Simulation summary

With RPBE, we obtain for TaC (Fm-3m) (in shear on (001) along [110], other stresses relaxed) (remark: past the first instability in r2SCAN) a true shear stress τ at γ = 21% of 31.7 GPa, a true shear stress τ at γ = 24.5% of 33.7 GPa, a true shear stress τ at γ = 25.7% of 33.8 GPa, a true shear stress τ at γ = 28% of 33.3 GPa and a true shear stress τ at γ = 31.5% of 30.8 GPa. With r2SCAN-D4/SMD//B3LYP-D4 with no outer waters, we obtain for the aqueous conversion of [La(C2H3O2)2(H2O)5]⁺ (distorted capped square antiprismatic, singlet, ligand bound by 4 carboxyl O) to [La(C2H3O2)2(H2O)7]⁺ (capped square antiprismatic, singlet, ligand bound by 2 carboxyl O) (balanced by liquid water; ligand, in any protonation state: acetate) (remark: not checked against measurements) a change in standard Gibbs free energy at 25 °C of 8.4 kJ/mol. With rev-vdW-DF2//r2SCAN+rVV10, we obtain for the ligand transfer F* + SiCl2(CH3)2 → Cl* + SiFCl(CH3)2, which hands Cl to a top Al atom (originally bonded to 2 O and 2 F) on fluorinated α-Al2O3(0001), with 10.2 F per nm² (1.37 nm² cell) (remark: not checked against measurements; the starting site has a lower form) an energy of the deepest well located, relative to the separated reactants of -1.01 eV and a ΔE from the most strongly bound state found to the isolated products of 0.79 eV. With r2SCAN+rVV10, we obtain for a β-Si3N4(10-10) slab, initially clean, following replacement of nitrogen by bromine (4.5 N nm⁻², 3 Br for each) (1.32 nm² cell) (remark: a rebuilt layer, which a real surface needn't reach; from a provisional projection) a mean ICOHP of the intact Si–N back bonds before modification, for surface Si bonded to 1 Br of the added atoms of -9.62 eV and an ICOHP_avg,after of retained Si–N back bonds for surface Si coordinated by 1 added Br of -7.98 eV. With r2SCAN on HSE06 geometries, we obtain for the Cl–Sc complex (Cl_C–Sc_Si) in 4H-CSi (4H polytype, charge -1, spin 1/2, on the hexagonal site of C and the quasi-cubic site of Si, about C1 symmetry, nucleus: Si with 3 C at 1.83 to 1.84 Å, 1 Cl at 2.38 Å and 3 Si at 2.63 to 2.64 Å, with the most spin) a spin density integrated over the atom's Voronoi cell of 0.308 electrons. Calculations on gaseous NbCl5(thf) (name: pentachloro(tetrahydrofuran)niobium) with ωB97M-V without VV10//ωB97X-D3(BJ) yield a permanent dipole moment of 5.71 D. Calculations on the reaction P(SiH3)3(g) + Cl* → P(SiH3)2* + SiH3Cl(g) (exchange with a surface group; the two bonds swap partners) at a surface Si atom on Cl/Si(001)-(2×1) surface (2.36 nm² cell) with HSE06-D3(BJ)//r2SCAN+rVV10 with a ωB97M-V cluster correction (remark: not checked against measurements; includes a rearrangement after desorption) yield a gaseous product desorption energy of -0.21 eV. With RPBE ΔSCF on r2SCAN+rVV10 geometries, we obtain for a surface Ti atom (bonded to 5 N, and to Cl of the adsorbate; level with the adsorbate-free surface's top heavy atom; one of 4 alike) beside intact adsorbed SnCl4 on bare TiN(100) surface (coverage 0.86 per nm²) (remark: its lab check passed, but had no case like this; its calibration, in a metal, may not carry over) an E_B(Ti 2p3/2) (E_F = 0, calibrated to one experimental line) of 454.99 eV. With DD-r2SCAN, we obtain for Ge on Zr's site next to Si on Zr's site in monoclinic ZrO2 (P21/c) (in its lowest form at each charge) (remark: the supercell may bias an open shell's anisotropy; not checked against measurements) a dΔE_f/dε for (001) in-plane biaxial strain (positive in tension), q = +1, ε_F = 0 at the VBM of 221 meV/% and a strain sensitivity of the charged-state formation energy at the VBM, q = +1, uniaxial tensile stress along [100], signed per unit tensile strain of 28 meV/%. Calculations on H migration along the hcp Ti (10-11)[1-210] symmetric tilt GB with r2SCAN (remark: this method missed its lab check) yield an energy difference between substitutional H and the most stable state of H there of 1.26 eV and an interstitial hydrogen energy relative to the most stable hydrogen state there of 0.00 eV. Calculations on a C atom (bonded to 3 Si at 1.79 to 1.81 Å; 2.8 Å from the defect's centre; 0.8 Å into the 4H-SiC from the interface) at C on Si's site (charge -1; spin moment 1 μB; 2.3 Å into the 4H-SiC from the interface) in a stack of SiO2-covered 4H-SiC(1-100) with PBEsol ΔSCF on HSE06 geometries (remark: atoms' shifts narrowly missed their lab check; one small model of the interface; the mean of any spin-split line) yield a C 1s BE shift vs. the same atom without the defect of -2.22 eV. Calculations on an uncharged 180° domain wall in a CuInP2S6-type monolayer of CuGaP2Se6 (started between two rows of mobile ions, two walls per 2 cells) with r2SCAN+rVV10 (remark: not checked against measurements; the wall may be at a saddle, and functionals differ widely) yield a wall line energy γ_DW (negative values indicate a preference for stripes) of -7.05 meV/Å and a max. polar off-centering between DWs divided by the monodomain value of 1.02. With LC-ωPBE-D3(BJ)/SMD//B3LYP-D4, we obtain for the aqueous cleavage of the Al-O bond of [Al(OH)3-OSi(OH)3]⁻ (a cluster model of a silicate of Al) by H2O2 (keeping its O-O bond) (3 further explicit waters, etchant at 1 mol/L, a path on which the metal first binds the new group) (remark: this method missed its lab check; includes the metal's uptake of water; the metal may hold too few waters; forms with a further bridge, which can be much lower, were left out) a G(TS1) − G(separated reactants) for Al–O bond formation with H transfer at 25 °C of 53.8 kJ/mol. Calculations on the reaction CH3OH* + Cl* → CH3O* + HCl* on Mo(110) precovered with 8.9 Cl per nm² (1.12 nm² cell) with harmonic transition-state theory on RPBE//rev-vdW-DF2 (remark: the saddle has no imaginary mode on a rigid slab) yield a log10 k_fwd (s⁻¹ per site, unit coverages) at 200 °C of -2.6, a log10 k_fwd (s⁻¹ per site, unit coverages) at 300 °C of -0.5 and a log10 k_fwd (s⁻¹ per site, unit coverages) at 400 °C of 1.0. Calculations on Ir at the Ti position (Ir_Ti) in rutile O2Ti (net spin 0 μB at charge -1 and 1 μB at charge -2) with HSE06 (remark: depends on the cell's size; from an extrapolated curve; such values missed their lab check) yield a Franck–Condon energy E_FC in final charge state -2, from the ground-state geometry of initial charge state -1 of 0.81 eV and a Huang–Rhys factor in charge state -2, starting from the geometry of charge state -1 of 27. Calculations on interstitial H near the interface of orthorhombic Hf0.5Zr0.5O2(100) on amorphous SiO2 (2.3 Å into the orthorhombic Hf0.5Zr0.5O2 from interface 1, bonded to 1 O at charge +1, bonded to 1 Si at charge -1) with TASK (remark: one site in one model; its depth differs with its charge; the same calculation in HSE06 missed its lab check) yield a defect charge transition energy (+1/-1) above the valence band edge of orthorhombic Hf0.5Zr0.5O2 of 2.86 eV. With HSE06 on r2SCAN geometries, we obtain for an O atom (bonded to 2 In and 1 Ga; 3.43 Å from the defect) at interstitial H (charge -1; as a hydroxyl; nearest metals Ga at 2.3 Å, Ga at 2.3 Å, Ga at 2.7 Å, In at 2.8 Å and In at 2.9 Å) in amorphous In-Ga-Zn oxide (In:Ga:Zn = 2:3:1) (remark: such values missed their lab check; a learned potential made the glass; metals trap two of the electrons, and in HSE06 such forms are almost never as stable as charge +1) a ¹⁷O quadrupolar coupling constant C_Q of 5.55 MHz. Calculations on Mg in an interstitial position (Mg_i) in Ge4SSe3 (P-1, No. 2) (an ordered alloy) with r2SCAN+rVV10 (remark: the guest may have taken a host atom's site) yield a minimum Mg–S interatomic distance in charge state 0 of 2.37 angstrom. With r2SCAN+rVV10//rev-vdW-DF2, we obtain for the reaction Rh(EtCp)(cod)* → Rh(cyclo[CH2CH2CHCHCH2CHCHCH])(EtCp)* + H* on Rh(211) precovered with 7.9 NH per nm² (1.78 nm² cell, cod: 1,5-cyclooctadiene) (remark: the same calculation in rev-vdW-DF2 missed its lab check on clean surfaces' barriers; any barrier to entering the layer is left out; the slab's lower magnetic state isn't used) a transition-state energy referenced to the vapour-phase reactant of -0.30 eV. Calculations on Tb-doped monoclinic Hf0.5Zr0.5O2 (P21/c) with Tb on 6.25% of cation sites and charge-compensating vacancies on 1.56% of O sites (stress-free, one quasi-random Hf15Zr15Tb2O63 cell) with HSE06 (remark: not checked against measurements) yield a shortest edge length of the pseudo-cubic unit cell of 5.174 angstrom, a median of the three pseudocubic lattice parameters of 5.198 angstrom and a largest pseudocubic lattice parameter of 5.338 angstrom. Calculations on the band of the bend of OH bonded to Ga and In (the lower in wavenumber of 2 such; one mode per cell) at the reacting site before the step O-H* + O-SiH3* → (O)2SiH2* + H2 (earlier: SiH3(NiPr2) binds at O-H and loses NiPr2 as HNiPr2) on amorphous InGaZnO4 slab bearing 6.9 OH per square nanometer of surface (1.2 nm² cell) with r2SCAN+rVV10 (remark: such values missed their lab check in r2SCAN+rVV10; one small patch, and a learned potential made the glass; less sure, as it couples to atoms that were held) yield a harmonic wavenumber of 417 cm^-1 and a harmonic wavenumber after deuteration (H → D) of 308 cm^-1. Calculations on Y at the Hf position (Y_Hf) in HfO4Zr (Pc, No. 7) (polar orthorhombic phase, Hf and Zr in alternate (001) planes, charge 0, spin 1/2, about C1 symmetry, nucleus: O with 2 Hf at 2.06 to 2.12 Å and 1 Zr at 2.18 Å, 2.7 Å from the atom with the most spin) with DD-PBE0 on HSE06 geometries (remark: a lower, rearranged state exists; the defect's images may have set the spin's place) yield a ¹⁷O Fermi contact term of -6.04 MHz, an A_dip(¹⁷O) (A∥ = A_iso + 2A_dip) of -7.82 MHz, an electric quadrupole interaction constant eQV_zz/h of O-17 of 0.94 MHz and a spin density integrated over the atom's Voronoi cell of 0.044 electrons. With HSE06 on r2SCAN geometries, we obtain for an In atom (bonded to 6 O at 2.13 to 2.22 Å) in amorphous In-Ga-Zn oxide (In:Ga:Zn = 3:1:1) (defect-free, quenched sample 7) (remark: such values missed their lab check, which had only other elements; a learned potential made the glass) a ¹¹⁵In quadrupolar coupling constant C_Q of -61 MHz. Calculations on the product complex of the gas-phase protolysis Ti(N(CH3)2)2Cl2 + HCOOH → Ti(N(CH3)2)(HCOO)Cl2 + HN(CH3)2 (singlet) with r2SCAN-D4//ωB97X-D3(BJ) (remark: not checked against measurements) yield a relative enthalpy ΔH at 298 K (isolated reactants taken as zero) of -122.7 kJ/mol. With TASK, we obtain for interstitial carbon near the 4H-SiC(0001)/Al2O3 interface (5.4 Å into the 4H-SiC from interface 2, the C face, (000-1), of 4H-SiC against Al2O3, bonded to 1 C + 2 Si at charge +2, bonded to 4 Si at charge -2) (remark: one site in one model; the defect moves or rebonds away from this site; its depth differs with its charge; the same calculation in HSE06 missed its lab check) a thermodynamic transition level ε(-1/-2) relative to the 4H-SiC valence band maximum of 2.21 eV. Calculations on a single Al adatom at a B step (with a triangular microfacet) of Os(0001) with transition-state theory on PBEsol with r2SCAN+rVV10's prefactor (remark: the same calculation in r2SCAN+rVV10 missed its lab check on barriers) yield a rate constant k(25 °C) per path for descent of the step by hopping of 1e+06 s⁻¹, a rate constant k(100 °C) per path for descent of the step by hopping of 2.2e+07 s⁻¹, a rate constant k(250 °C) per path for descent of the step by hopping of 7.1e+08 s⁻¹ and a rate constant k(400 °C) per path for descent of the step by hopping of 4.9e+09 s⁻¹. Calculations on the transition state of the gas-phase reaction Hf(CH3)2Cp2 + SiCl(OSiH3)3 → Hf(CH3)2CpCl + Si(OSiH3)3(cyclo[CHCHCHCHCH]) (singlet path, step 1 of 2; second reactant: a molecular model of a chloride; surface modeled: silica) with ωB97X-D3(BJ) yield a Hf–C distance (bond broken in the reaction) of 2.51 angstrom, a Hf–C Mayer BO (bond cleaved in the reaction) of 1.25, a Si–Cl distance (bond broken in the reaction) of 2.78 angstrom, a Si–Cl Mayer BO (bond cleaved in the reaction) of 0.33, a hafnium–chlorine distance for the bond that the reaction forms of 4.68 angstrom and a hafnium-chlorine bond order from Mayer analysis for the bond that the reaction forms of 0.00. Calculations on a C atom (bonded to H, 2 C and Ni; one of 4 alike) of intact adsorbed NiCp2 on bare Ru(0001) (coverage 0.99 per nm²) with r2SCAN ΔSCF on r2SCAN+rVV10 geometries (remark: not checked against measurements; partly dissociated, with a bond stretched by over 18%) yield a shift in C 1s core ionisation energy (binding energy plus adsorbate-free surface work function) relative to carbon attached to 4 H in CH4 gas of -1.58 eV, a carbon 1s chemical shift (initial-state part, relative to carbon bonded to 4 H in CH4 vapour, after adding the work function of the surface without adsorbates) of 2.40 eV and a final-state (FS) term of the C 1s CLS (ref. C bound to 4 H in CH4 gas, adsorbate-free surface WF added) of -3.98 eV. Calculations on an O atom (bonded to 3 In and 1 Ga; 3.74 Å from the defect) at interstitial H (charge -1; as a hydroxyl; nearest metals In at 2.6 Å, In at 2.6 Å, In at 3.0 Å, In at 3.0 Å and Ga at 3.2 Å) in indium gallium oxide (amorphous, 3 In per 1 Ga) with r2SCAN (remark: such values missed their lab check; a learned potential made the glass; it may ionize in a larger cell; metals trap two of the electrons, and in HSE06 such forms are almost never as stable as charge +1; includes a lasting rearrangement of the glass) yield a ¹⁷O quadrupolar coupling constant C_Q of -2.74 MHz and an EFG asymmetry parameter η of 0.70. Calculations on a Si dangling bond (backed by two Si and one Ge) with added Cl near the interface of SiO2 on Si0.5Ge0.5(001) strained to Si (0.8 Å into the Si0.5Ge0.5 from interface 2) with HSE06 (remark: one site in one model) yield a total spin magnetic moment (q = 0) of 0.00 μ_B, a nearest-neighbor distance of the Cl atom, to Si, charge state 0 of 2.057 angstrom and an intrinsic atomic orbital charge, Cl atom, q = 0 of -0.24 e. Calculations on inward diffusion of F at the Al-terminated (110) surface of the γ phase of TiAl (indices of the four-atom cell, the most weakly bound atom of an adsorbed layer of 10.2 F atoms/nm² (7 per cell), with the others left on the surface, from its most stable site on the surface to that up to 2.15 Å deep) with rev-vdW-DF2 (remark: not checked against measurements; a lower route may have been missed) yield an effective barrier for the overall process, ZPE not included of 2.41 eV. With r2SCAN on HSE06 geometries, we obtain for Ag on C's site in C (Fd-3m) (charge -1, spin 1, about C3v symmetry, nucleus: C with 4 C at 1.52 to 1.55 Å, 3.93 Å from the atom with the most spin, mean of 6 alike) (remark: in a test radical the isotropic part was over 25% off the all-electron value) a ¹³C Fermi contact term a of 19.2 MHz and a b(¹³C) (where A∥ = a + 2b) of 1.97 MHz.